DFT results

Within HSE06, GeMnS2 in C2/m ((001) biaxial strain, ε_∥ = -1.5%, ε_⊥ = 0) is found to have a largest spin moment on one atom of 4.434 μB. CdPb3Se2Te2 in R3m ([11-20]–[1-100] shear strain: +1.5%) was studied in GGA-PBE (remark: doubtful), where its mean electron mass equals 0.18 m_e. Within revTPSS, a two-dimensional (2D) nanosheet of As4Br3P3 (uniaxial Δa/a_0 = +2.4%, with a the shortest lattice vector) (remark: doubtful) is found to have an electron affinity of 4.67 eV. Within MS2, AgIn2N in P4/mmm is found to have a density of states at the Fermi level of 0.385 states/eV per atom and a mean Fermi velocity of 4.134 10⁵ m/s. antiperovskite CCo3Sn in Pm-3m was studied in r²SCAN, where its net moment equals 0.59 μB/atom. Within GGA-PBEsol, HfTi3Si4 in Pmmm (+0.5% biaxial strain in the (010) plane) is found to have a volume of 14.9 Å³/atom. MgO2Zn in R3m was studied in GGA-PBEsol, where its volume equals 11.9 Å³/atom. A two-dimensional (2D) nanosheet of Br6CrFe (isotropic in-plane strain of -0.8%) was studied in rSCAN (remark: not the ground state), where its electron affinity equals 5.99 eV. Within GGA-PBE, Sr2SnTiO6 in Pmm2 is found to have a density of 5.533 g/cm³, a mean distance to the nearest neighbour of 2.104 Å, a lattice constant a of 4.027 Å, a lattice constant b of 8.002 Å, a lattice constant c of 4.077 Å and a mean distance from the Sn site to its 6 nearest neighbours of 2.043 Å. Within r²SCAN, C3Hf2NZr2 in R3m (+1.5% [0001] uniaxial strain, lateral dimensions fixed) is found to have a density of states within about 0.2 eV of the Fermi level of 0.151 states/eV per atom. GeN8Si3Sn2 in Pm (-3.6% [001] uniaxial strain, lateral dimensions fixed) was studied in PBE+D3, where its hole mass (harmonic mean over directions) equals 1.495 m_e. Li2N2Th in P-3 was studied in r²SCAN (remark: without LO-TO splitting), where its top optical phonon equals 574 cm-1.